With mBEEF, we obtain for ordered Sr0.5Ca0.5AlSiO4F [C2, monoclinic] an average electron effective mass of 0.48 m_0. With r²SCAN+rVV10, we obtain for TiZrSnS6 [Cm, monoclinic] an average electron effective mass of 0.73 m_0. With r2SCAN meta-GGA, we obtain for HgHfN2 [R-3m, rhombohedral] (remark: doubtful) an average electron effective mass of 0.41 m_0. Calculations on HfCrSi2C4 [P3m1, trigonal] with r²SCAN+rVV10 (remark: doubtful: the gap is so narrow that the bands may be inverted) yield an average electron effective mass of 0.16 m_0. Calculations on Sc3In2GaN6 [P3m1, trigonal] with rev-vdW-DF2 yield an average electron effective mass of 0.21 m_0. Calculations on Al4GeSb2Te [I-42m, tetragonal] with r2SCAN meta-GGA (remark: doubtful) yield an average electron effective mass of 0.26 m_0. Calculations on ordered NaIn0.5Ga0.5S2 [I-4, tetragonal] with AK13 yield an average electron effective mass of 1.14 m_0. Calculations on Ca6ZrSe2S6 [Fm-3m, cubic] with r2SCAN meta-GGA yield an average electron effective mass of 0.68 m_0.